Task: estimate the rev-vdW-DF2 result for Li₂TeCl₆ (space group P3̄1m, No. 162) (P-31m order with 33% unlike pairs).
Answer: energy relative to the P3̄1m ordering with 67% unlike pairs 333.9 meV/atom

Q: What does MACE-MPA-0 (machine-learned potential) give for TiSn2O6 (space group P312) (remark: doubtful: a label or description may not fit the structure that was computed)?
A: The energy relative to the P3̄1m ordering with 67% unlike pairs is -45.94 meV/atom.

Q: What does r²SCAN give for FeSb₂O₆ (space group P3̄1c, No. 163) (remark: doubtful)?
A: The energy relative to the P3̄1m ordering with 67% unlike pairs is -7.328 meV/atom.

Q: What does MACE-MPA-0 (machine-learned potential) give for Pt2PdSe6 (space group P-31c) (remark: doubtful: it includes the strain energy of another functional's geometry)?
A: The energy relative to the P3̄1m ordering with 67% unlike pairs is -1.676 meV/atom.

Q: What does MACE-MPA-0 (machine-learned potential) give for TaTi₂O₆ (space group P312, No. 149)?
A: The energy relative to the P3̄1m ordering with 67% unlike pairs is 50.60 meV/atom.

Q: What does r2SCAN+D3(BJ) give for Li2TeF6 (space group P-31c) (remark: doubtful: it includes the strain energy of another functional's geometry)?
A: The energy relative to the P3̄1m ordering with 67% unlike pairs is 53.66 meV/atom.

Task: estimate the r2SCAN-L result for Nb₂MoO₆ (space group P3̄1m, No. 162) (P-31m order with 33% unlike pairs) (remark: doubtful: it includes the strain energy of another functional's geometry).
Answer: energy relative to the P3̄1m ordering with 67% unlike pairs -100.6 meV/atom

Task: estimate the r²SCAN result for Hf₂NbTe₆ (space group P3̄1c, No. 163) (remark: doubtful: it includes the strain energy of another functional's geometry).
Answer: energy relative to the P3̄1m ordering with 67% unlike pairs 0.395 meV/atom

Q: What does r²SCAN give for Li2WF6 (space group P-31m) (P-31m order with 33% unlike pairs)?
A: The energy relative to the P3̄1m ordering with 67% unlike pairs is 505.2 meV/atom.

Q: What does HSE06+D3 give for HfZr₂Se₆ (space group P3̄1m, No. 162) (P-31m order with 33% unlike pairs)?
A: The energy relative to the P3̄1m ordering with 67% unlike pairs is -0.116 meV/atom.

Q: What does revM06 give for Mn₂GeBr₆ (space group P3̄1c, No. 163) (remark: doubtful: it includes the strain energy of another functional's geometry)?
A: The energy relative to the P3̄1m ordering with 67% unlike pairs is -1.547 meV/atom.